* Cs2InCrI6 (Fm-3m): PET-OMat-S (machine-learned potential) (remark: not the ground state) volume 45 Å³ per atom
* rutile (titanium(IV) oxide): DFT-PBEsol formation energy -3.1 eV per atom; vs observed: formation enthalpy = -3.153 eV/atom (rutile, 298 K)
* Cr2MnZnF8 (C2/m): DFT-PBEsol (remark: not the ground state) electron effective mass 0.75 electron masses
* tetragonal BaPt2Zn2 intermetallic (I4/mmm), Sr(Ba) defect, 1 in 5: hybrid DFT (HSE06) substitution energy -0.1 eV
* MgHgS2, (010) film, about 9 Å thick (on the ordered crystal's own axes), with Cd for the outermost Hg: DFT (r2SCAN) ionization energy 6.1 eV
* orthorhombic Fe3N2 (iron nitride) (Pnma), (001)-oriented surface, 5.5 Å film: HISS (remark: doubtful: this k-mesh is coarse for a metal) work function 4.4 eV
* tetragonal TaGa2Al intermetallic (I4/mmm), (100)-oriented surface, 15.2 Å film: r²SCAN+SOC surface energy 1.7 J/m²
* monoclinic ordered TaWS3.5Se0.5 (Cm), two-dimensional structure, 2 layers: HSE06+D3(BJ) calculated smallest direct gap 0.476 eV
* rhombohedral Ba3NiO4 (barium nickel oxide) (R-3c), Ga(Ni) defect, 1 in 4: DFT (r2SCAN) net spin moment of the cell 5 μB, largest spin moment on one atom 1.312 μB
* tetragonal La2Sb (lanthanum antimonide) (P4/nmm), (001)-oriented surface, 9.0 Å film: PET-OMat-S (machine-learned potential) surface energy 0.5 J/m²
* tetragonal MgScNO (P4/mmm), Cd(Sc) defect, 1 in 8: DFT-PBEsol substitution energy 6.4 eV
* triclinic Hg13Bi2Se9Te6 (P1), far pair: DFT (LDA) (remark: doubtful: it includes the strain energy of another functional's geometry) interaction energy of the pair (negative for attraction) 0.068 eV